Simulation summary

Q: What does DFT (LDA) give for a neutral vacant gold site in NbAu$_2$ [I4/mmm, no. 139] (niobium-rich, 27 atoms/cell) (remark: doubtful: it includes the strain energy of another functional's geometry)?
A: The ΔE$_f$ is 2.25 eV.

Q: What does optB88-vdW give for neutral tungsten on the molybdenum site (next to 12 Al) in ordered W$_{0.5}$Mo$_{1.5}$CuAl$_5$ [Cmmm, no. 65] (32-atom supercell, referenced to the pure elements) (remark: doubtful: it includes the strain energy of another functional's geometry)?
A: The ΔE$_f$ is 0.52 eV.

Task: estimate the DFT-r2SCAN result for a neutral lanthanum self-interstitial in LaYGa$_2$Al$_2$ [P$\bar{3}$m1, no. 164] (24-atom supercell, referenced to the pure elements).
Answer: ΔE$_f$ 1.92 eV

Q: What does DFT-HSE06 give for a neutral vacant carbon site (next to 6 V) in Zr$_3$V$_2$C$_5$ [R$\bar{3}$m, no. 166] (40-atom supercell, referenced to the pure elements) (remark: doubtful: it includes the strain energy of another functional's geometry)?
A: The ΔE$_f$ is -0.75 eV.

Task: estimate the PET-OMAD-S (machine-learned potential) result for a neutral vacant titanium site in HfTiP [P31m, no. 157] (27-atom supercell, referenced to the pure elements).
Answer: ΔE$_f$ 2.09 eV

Q: What does PET-OMat-S (machine-learned potential) give for neutral indium on the tin site in In$_2$SnTe [I$\bar{4}$2d, no. 122] (32-atom supercell, referenced to the pure elements)?
A: The ΔE$_f$ is 0.52 eV.

Task: estimate the DFT-PBEsol result for neutral tin on the selenium site (site 2 of 2) in a sheet of Sn$_3$S$_2$Se$_4$ (27-atom supercell, referenced to the pure elements).
Answer: ΔE$_f$ 1.16 eV

Q: What does SCAN+rVV10 give for a neutral tin self-interstitial in CuSnSbSe$_3$ [P2$_1$/m, no. 11] (24-atom supercell, referenced to the pure elements) (remark: doubtful: it includes the strain energy of another functional's geometry)?
A: The ΔE$_f$ is 0.80 eV.

Task: estimate the PBEsol+D3(BJ) result for a neutral gallium self-interstitial in Ga$_2$AlPAs$_2$ [C2, no. 5] (48-atom supercell, referenced to the pure elements) (remark: doubtful: it includes the strain energy of another functional's geometry).
Answer: ΔE$_f$ 2.44 eV

Q: What does PET-OMAD-S (machine-learned potential) give for a neutral C interstitial in Ta2O5 [Cmmm] (28-atom cell, from the pure elements)?
A: The ΔE$_f$ is 3.85 eV.

Q: What does MACE-MPA-0 (machine-learned potential) give for a neutral vacant selenium site in ordered PbS$_{0.75}$Se$_{0.25}$ [P$\bar{1}$, no. 2] (32-atom supercell, referenced to the pure elements)?
A: The ΔE$_f$ is 1.97 eV.

Task: estimate the WC result for a neutral vacant silicon site in willemite-II Si$_3$N$_4$ (nitrogen-rich, 28 atoms/cell) (remark: doubtful: it includes the strain energy of another functional's geometry).
Answer: ΔE$_f$ 8.10 eV

Q: What does MACE-MPA-0 (machine-learned potential) give for a neutral Y vacancy (next to 3 As and 3 Bi) in Y6As2SbBi3 [P-1] (36-atom cell, from the pure elements)?
A: The ΔE$_f$ is 3.88 eV.

Task: estimate the DFT-r2SCAN result for a neutral vacant zirconium site in Zr$_2$AgZn$_6$ [P6/mmm, no. 191] (27-atom supercell, referenced to the pure elements).
Answer: ΔE$_f$ 2.48 eV

Task: estimate the PET-MAD-S 1.6 (machine-learned potential) result for a neutral Pb-on-Se antisite (next to 6 Pb) in Pb4SnS3Se2 [Imm2] (30-atom cell, from the pure elements).
Answer: ΔE$_f$ 2.94 eV

Q: What does DFT-r2SCAN give for a neutral Na monovacancy (V$_\text{Na}$) in beta-F$_{6}$Na$_{2}$Th (vs. pure elements, 27 atoms/cell)?
A: The ΔE$_f$ is 7.26 eV.